Simulation summary

According to MACE-MPA-0 (machine-learned potential), TiCo2P2 (P-3m1, trigonal) has a G_H of 70.16 GPa, a Young's modulus E in the Hill approximation of 182.1 GPa, a C11 of 211.0 GPa, a C12 of 114.9 GPa, a C13 of 101.6 GPa and a C33 of 302.6 GPa.

At the r²SCAN level, LaLu3Te4F4 (Imm2, orthorhombic) shows an effective mass of electrons of 0.30 m_e.

According to SevenNet-0 (machine-learned potential), Ca3LaFe4C4 (I4mm, tetragonal) (under biaxial strain of -0.5% in the (100) plane) has an E(ε) − E(0) of 0.252 meV/atom and an avg. in-plane stress (+ = tension) of -0.485 GPa.

According to MS1, Au3NbS3Te (R3m, rhombohedral) has a harmonic mean of the directional hole effective masses of 0.439 m_e.